First-principles data

Crystal & Space group & Case & Functional & Remark & Result \\
\hline
PdPtTe4 & P21/c & +2.4% uniaxial strain along [001], other dimensions held & HSE06 & - & calculated band gap 0.0 eV \\
W3MoSe8 & Pmm2 & -1.5% biaxial strain in the (010) plane & HSEsol & - & calculated band gap 1.3 eV \\
Cu3Co & Fm-3m & - & SevenNet-l3i5 (machine-learned potential) & not the ground state & ΔEf 0.1 eV/atom \\
PtRu3 & Pmm2 & - & PBEsol & - & longest Ru–neighbour distance in the first coordination sphere 2.754 Å \\